DFT results

We ran r²SCAN on a neutral Al vacancy (site 1 of 4) in TiAg2Al9 [P4/mmm] (48-atom cell, from the pure elements) and found that its defect formation energy is 0.79 eV.

We ran PBEsol on a (10-11) film of Ir3Sn4 (about 7 Å thick) and found that its lattice parameter along the a axis is 4.159 Å, its lattice parameter b is 18.95 Å, its nearest-neighbor distance averaged over all atoms is 2.656 Å and its out-of-plane distance between the outermost atoms is 5.361 Å.

We ran HSE06 on Hf substituting for Nb (next to 3 C and 3 N) in Zr3Nb2CN4 [Cm] (1 in 6) and found that its density of electronic states g(E) within roughly 0.4 eV on either side of the Fermi level is 0.293 states/eV per atom.

When LiCrCoIO6 [R3] is calculated with PBEsol, the CBM effective mass is 2.81 m_0.

We ran HSE06 on palladium-site platinum in Mn3 Nb2 Pd1 [P6_3/mmc] (substituted fraction x = 1/6) and found that its density of electronic states g(E) within roughly 0.4 eV on either side of the Fermi level is 0.650 states/eV per atom.

We ran r²SCAN on Fe2Ru3CoAl6 [Amm2] and found that its magnetic moment per atom is 0.30 μB/atom.

When Zn substituting for Ga (site 2 of 2) in Ga4Al3Sb7 [R3] (1 in 8) is calculated with r²SCAN+SOC (remark: doubtful: it includes the strain energy of another functional's geometry), the substitution energy E_sub is 0.53 eV.

We ran r²SCAN+rVV10 on As2 N1 Ni2 Sr2 [P-1] and found that its density of electronic states g(E) within roughly 0.4 eV on either side of the Fermi level is 0.587 states/eV per atom.

We ran r²SCAN+SOC on the (110) C3 Hf2 V1 surface [I4/mmm] (9.0 Å thick film) and found that its density of electronic states g(E) within roughly 0.2 eV on either side of the Fermi level is 0.280 states/eV per atom.

We ran HSE12 on the (11-20) surface of BaHfP2 [R-3m] (7.8 Å film) (remark: doubtful: this k-mesh is coarse for a metal) and found that its electron affinity χ is 2.67 eV.

When neutral oxygen at an interstitial site in Ag1 Hg2 In1 S4 [I-42m] (32-site supercell) is calculated with r²SCAN, the largest displacement magnitude among host-lattice atoms is 0.600 Å.

We ran r²SCAN+D3(BJ) on Hf1 O8 Sn3 [Cm] and found that its computed largest energy gap near the Fermi level is 3.070 eV and its computed occupied-unoccupied gap is 3.070 eV.